Compound & Space group & Functional & Effective Bohr radius of the Mott-Wannier exciton [Å] & Excitonic binding energy EB from the Mott–Wannier model [eV] \\
\hline
Sn₂Li₂S₃ & R3̄m, No. 166 & the Wannier-Mott model (on r²SCAN's masses and permittivity) & 38.2 & 0.019 \\
Ge₂TeCl₂ & P3̄m1, No. 164 & the Wannier-Mott model (on r²SCAN's masses and permittivity) & 16.7 & 0.046 \\
CaGaCH & P4/nmm, No. 129 & the Wannier-Mott model (on r²SCAN's masses and permittivity) & 21.6 & 0.043 \\
Ga₅P₃Se₂S & Pmm2, No. 25 & the Wannier-Mott model (on r²SCAN's masses and permittivity) & 28.9 & 0.032 \\
Ca₅Sb₃H & I4/mcm, No. 140 & the Wannier-Mott model (on r²SCAN's masses and permittivity) & 15.2 & 0.049 \\
InNaS₂ & R3̄m, No. 166 & the Wannier-Mott model (on r²SCAN's masses and permittivity) & 9.2 & 0.147 \\
Zn₅SbTe₃Br & P1, No. 1 & the Wannier-Mott model (on r²SCAN's masses and permittivity) & 44.4 & 0.021 \\
LiMgAs & F-43m & the Wannier-Mott model (on r²SCAN's masses and permittivity) & 33.0 & 0.032 \\